Simulation summary

1. wolframite-type scandium tantalate: NEVPT2 Cr³⁺ ⁴T2 band energy 1.76 eV, Cr³⁺ ⁴T1(F) band energy 2.77 eV
2. trigonal Cs3Sc(AsO4)2 [P-3m1]: NEVPT2 Cr³⁺ ⁴T2 band energy 1.56 eV, Cr³⁺ ⁴T1(F) band energy 2.46 eV
3. tetragonal BaLa2Sc2O7 [P42/mnm]: NEVPT2 Cr³⁺ ⁴T2 band energy 2.07 eV, Cr³⁺ ⁴T1(F) band energy 3.10 eV
4. RbGaF4 [Pmmn]: NEVPT2 Cr³⁺ ⁴T2 band energy 1.82 eV, Cr³⁺ ⁴T1(F) band energy 2.97 eV
5. orthorhombic NaMgVO4 [Pnma], ion: Cr3+, site: Mg: NEVPT2 Cr³⁺ ⁴T2 band energy 1.85 eV, Cr³⁺ ⁴T1(F) band energy 2.87 eV
6. orthorhombic scandium vanadate [Cmcm]: NEVPT2 Cr³⁺ ⁴T2 band energy 1.83 eV, Cr³⁺ ⁴T1(F) band energy 2.88 eV
7. NaInGe2O6 pyroxene: NEVPT2 Cr³⁺ ⁴T2 band energy 1.87 eV, Cr³⁺ ⁴T1(F) band energy 2.85 eV
8. olivine-type beryllium aluminum oxide: NEVPT2 Cr³⁺ ⁴T2 band energy 2.19 eV, Cr³⁺ ⁴T1(F) band energy 3.22 eV
9. CrVO4-type InPO4 [Cmcm]: NEVPT2 Cr³⁺ ⁴T2 band energy 1.66 eV, Cr³⁺ ⁴T1(F) band energy 2.71 eV
10. rhombohedral gallium trifluoride [R-3c]: NEVPT2 Cr³⁺ ⁴T2 band energy 1.91 eV, Cr³⁺ ⁴T1(F) band energy 2.92 eV
11. Ra5Sc4O11 [Cc]: NEVPT2 Cr³⁺ ⁴T2 band energy 1.68 eV, Cr³⁺ ⁴T1(F) band energy 2.65 eV
12. rhombohedral Ba3In(BO3)3 [R-3]: NEVPT2 Cr³⁺ ⁴T2 band energy 2.00 eV, Cr³⁺ ⁴T1(F) band energy 3.00 eV